DFT (r2SCAN) gives monoclinic CaAg2MgF6 [P2_1/c] an isochoric specific heat at 298 K of 0.560 J/(g K).

r2SCAN+rVV10 predicts that BiCuO2 [P21/m] has an isochoric specific heat at 298 K of 0.275 J/(g K).

r2SCAN+rVV10 predicts that tetragonal Ag2CdSiSe4 [I-42m] has an isochoric specific heat at 298 K of 0.279 J/(g K).

r2SCAN+rVV10 predicts that triclinic P2TeO7 [P-1] has an isochoric specific heat at 298 K of 0.532 J/(g K).

DFT (r2SCAN) predicts that MgTiIrGa [F-43m] has an isochoric specific heat at 298 K of 0.271 J/(g K).

DFT (r2SCAN) predicts that rhombohedral BaTiO3 has an isochoric specific heat at 298 K of 0.429 J/(g K).

DFT (r2SCAN) gives triclinic MgTiO3 [P-1] an isochoric specific heat at 298 K of 0.745 J/(g K).

DFT (r2SCAN) gives tetragonal Y3Si6N11 [P4bm] an isochoric specific heat at 298 K of 0.518 J/(g K).

DFT (r2SCAN) predicts that PrPO4 [P21/c] has an isochoric specific heat at 298 K of 0.426 J/(g K).

DFT (r2SCAN) predicts that tetragonal Nb2Ir2GaSb [I-42d] has an isochoric specific heat at 298 K of 0.185 J/(g K).

r2SCAN+U predicts that rhombohedral In2AlCrO6 [R3] has an isochoric specific heat at 298 K of 0.455 J/(g K).

DFT (r2SCAN) gives monoclinic Cs3AlGe2O7 [C2/c] an isochoric specific heat at 298 K of 0.368 J/(g K).